Formula & Symmetry & System & Theory & Remark & Result \\
\hline
CdHg$_{4}$Zn$_{3}$Te$_{8}$ & Cmm2 & neutral mercury interstitial, 32-atom simulation cell & GGA-PBEsol & doubtful & total spin magnetic moment of the cell 0.184 Bohr magnetons; largest single-site spin moment (m$_{max}$) 0.046 Bohr magnetons \\
LiLa2FeO6 & R-3 & In substituting for Li, 1 in 4 & vdW-DF & not the ground state & total spin magnetic moment of the cell 10 Bohr magnetons; largest single-site spin moment (m$_{max}$) 2.016 Bohr magnetons \\
SnS$_{2}$ & R$\bar{3}$m & boron substituting for tin (site 1 of 2), 1 of 12 replaced & r²SCAN+rVV10 & - & total spin magnetic moment of the cell 1 Bohr magnetons; largest single-site spin moment (m$_{max}$) 0.381 Bohr magnetons \\
WAlO4 & C2/m & V substituting for W, 1 in 6 & GGA-PBEsol & - & total spin magnetic moment of the cell 1 Bohr magnetons; largest single-site spin moment (m$_{max}$) 0.678 Bohr magnetons \\
Cu2ZnSiS4 & Pmn21 & Pb substituting for Cu, 1 in 8 & r²SCAN+rVV10 & - & total spin magnetic moment of the cell 1 Bohr magnetons; largest single-site spin moment (m$_{max}$) 0.178 Bohr magnetons \\
In$_{5}$Al$_{2}$As$_{7}$ & I$\bar{4}$m2 & cadmium substituting for indium (site 3 of 3), 1 of 10 replaced & r²SCAN+D3(BJ) & doubtful: the moment doesn't fit the electron count, so bands are partly filled on this k-mesh & total spin magnetic moment of the cell 0.524 Bohr magnetons; largest single-site spin moment (m$_{max}$) 0.067 Bohr magnetons \\
Sr$_{2}$FeAlO$_{6}$ & P4/mmm & neutral strontium vacancy defect, 40-atom simulation cell & TM & doubtful & total spin magnetic moment of the cell 15.2 Bohr magnetons \\
KSrBrI2 & Cmcm & neutral K-on-Sr antisite, 30-atom cell & vdW-DF2 & - & total spin magnetic moment of the cell 1.004 Bohr magnetons; largest single-site spin moment (m$_{max}$) 0.115 Bohr magnetons \\